Calculated properties

According to DFT (r2SCAN), the (10-10) surface of BaGeF6 in R-3 (ending in F over F and F) has an outward shift δz of outer F atoms with respect to mid-slab of -0.06 angstrom.
At the r2SCAN with HSE06 band edges level, a S antisite on the Se site (S_Se) in Cu₂ZnSnSeS₃ in P1 (in the growth that favours it most) shows a formation energy with the Fermi level at midgap of -0.03 eV.
According to DFT (r2SCAN), the (001) surface of copper(II) hexafluorotitanate (CuTiF₆) in P1̄ (outermost layer a half layer of Cu, subsurface 3 F) has a μ_loc (topmost Cu atoms) of 0.77 μB.
According to DFT (r2SCAN), the (10-11) surface of In6IrO12 in R-3 (ending in InO2 over In, from the bulk band edges) has an ionization potential of 6.42 eV.
At the hybrid DFT (HSE06) level, a Mo self-interstitial (Moᵢ) in La₂MoO₆ in I4₁/acd shows a (6+/5+) charge transition level above the VBM of 1.72 eV, a (6+/5+) charge transition level below the CBM of 2.28 eV, a (5+/4+) charge transition level above the VBM of 1.99 eV, a (5+/4+) charge transition level below the CBM of 2.01 eV, a (4+/3+) charge transition level above the VBM of 2.05 eV and a (4+/3+) charge transition level below the CBM of 1.95 eV.
At the r2SCAN with HSE06 band edges level, a Ga antisite on the Sr site (Ga_Sr) in strontium gallate (SrGa₂O₄) in P2₁ (site 2a at 0.2 0 0.04) shows a zero-phonon energy for hole capture at a centre of charge 0 of 3.33 eV, a relaxation energy E_rel (hole capture, initial charge 0) of 1.68 eV, an average vibrational quantum for hole capture by a center of charge 0 of 41 meV, a S (Huang–Rhys, lower bound) for h⁺ capture at q = 0 of 40.8, a classical hole capture barrier from the configuration coordinate diagram (initial charge 0) of 0.41 eV and an E_em (radiative h⁺ capture, initial charge 0) of 1.65 eV.
At the hybrid DFT (HSE06) level, a C-for-P substitution (C_P) in ordered Ga₀.₇₅Al₀.₂₅P in P4̄3m shows a (0/-) charge transition level above the VBM of 0.08 eV and a (0/-) charge transition level below the CBM of 2.22 eV.
At the r2SCAN with HSE06 band edges level, a H interstitial defect (Hᵢ) in Ba(AsF₆)F in P1̄ shows a (+/-) charge transition level above the VBM of 4.36 eV and a (+/-) charge transition level below the CBM of 2.03 eV.